Computed values

Formula	Space group	Case	Functional	Result
Y4FeRuNi2	I4/mmm	ε_biax = -2.25% in the (110) plane	r2SCAN	a-axis lattice constant 4.770 Å; c 13.01 Å; calculated density 7.072 g/cm^3; average distance from each atom to its closest neighbor 2.880 Å; shortest Fe nearest-neighbour distance 2.880 Å; longest Fe bond length in the first coordination shell 2.880 Å
Sc2AsTe	P63/mmc	-	SCAN	electronic DOS in a window of about ±0.2 eV centered on the Fermi energy 0.519 states/eV per atom
TaRuGe	P-6m2	-	LDA	electronic DOS in a window of about ±0.2 eV centered on the Fermi energy 0.484 states/eV per atom; average band velocity magnitude at EF 5.953 10⁵ m/s
YPt4In	F-43m	-	HSE06	calculated band gap 0.00 eV